Compound & Symmetry & Functional & Remark & ΔH$_{f}$ [eV atom⁻¹] \\
\hline
Ir$_{2}$NiPt$_{2}$ & No. 166 & PET-OMat-S (machine-learned potential) & - & 0.00 \\
GaAlPN & Pmm2 & HSE06 hybrid DFT & doubtful: it includes the strain energy of another functional's geometry & -0.54 \\
Ge$_{4}$S$_{2}$SeTe & No. 99 & DFT (PBEsol) & - & -0.19 \\
IrPt & R-3m & RPA@r2SCAN & - & 0.07 \\